Formula; Space group; System; Method; Remark; Mean electron effective mass [electron masses]
HgAlGaTe2Se2; P1; -; DFT-r2SCAN; -; 0.16
cubic Mg2C; Fm-3m; -; SG4; -; 0.25
monoclinic ordered Mg0.5Cd0.5S; Cm; -; DFT-PBEsol; -; 0.20
Ga3SiCP3; Pm; -; GLLB-SC; -; 0.23
BiAlTe3; P21/m; -; r2SCAN+D3(BJ)-ATM; -; 0.23
monoclinic CuIrS2; C2/m; -; DFT-PBEsol; doubtful: the gap is so narrow that the bands may be inverted; 0.50
tetragonal Cu4LaSb3O4S2Se2; I4mm; -; DFT-PBEsol; doubtful: the gap is so narrow that the bands may be inverted; 0.20
NiPtO3; R-3; -; AM05; "not the ground state; doubtful: the gap is so narrow that the bands may be inverted"; 2.37
monoclinic ordered MgBr0.5I1.5; Pm; two-dimensional (2D) nanosheet, 2-layer slab; r2SCAN+D3(BJ); -; 0.42
triclinic Y4Zr3O12; P-1; -; DFT-PBEsol; -; 1.59
rhombohedral SiSbSe3; R-3; -; TASK; -; 0.25
HgB2C8N8; P-3m1; -; DFT (LDA); -; 1.48
LiSr4Nb3O12; Im-3m; -; mBEEF; -; 0.86
cubic ordered KI0.75Cl0.25; Pm-3m; -; AM05; -; 0.37
tetragonal CuCdHgAlS4; I-4; -; SCAN; -; 0.15
orthorhombic ordered RbCl0.2I0.8; Immm; -; DFT-r2SCAN; -; 0.36
trigonal Ca2TeCl2; P-3m1; -; DFT-r2SCAN; -; 0.55
cubic Cs2MnBr6; Fm-3m; -; DFT-r2SCAN; -; 0.71
rhombohedral Ca4NiS6; R-3c; -; DFT-PBEsol; doubtful: the gap is so narrow that the bands may be inverted; 0.37
rhombohedral CaHgBr2; R-3m; -; HSE12s+SOC; -; 0.45
CaZnAsCl; R-3m; sheet, 2 layers; HSE06+D3; -; 0.11
BaIn2Te4; P4/nbm; -; DFT-r2SCAN; doubtful; 0.27
cubic Sr2SnTiO6; Fm-3m; -; DFT-PBEsol; doubtful; 3.04
triclinic ordered Sn0.5Ge0.5Te0.5S1.5; P1; -; DFT-PBEsol; -; 0.54
orthorhombic ordered CsCuS0.5Se0.5; Amm2; -; vdW-DF3-opt1; -; 0.44
trigonal Rb2LiCoCl6; P-3m1; -; vdW-DF3-opt2; -; 2.06
rhombohedral CsSrCaO6I; R3; -; DFT-r2SCAN; doubtful: two programs disagree under PBEsol; 0.66
rhombohedral ordered Sr0.5Ca0.5TiF6; R-3m; -; DFT-r2SCAN; -; 5.33
triclinic SrBi2HfS5O; P1; -; DFT-r2SCAN; -; 1.30
AgAlTeSe; I212121; -; r2SCAN+D4; -; 0.16
monoclinic HfSn3S5Se3; Pm; -; SCAN+rVV10; -; 0.48
MgZnGa4Se6Te2; C2; -; DFT (LDA); -; 0.13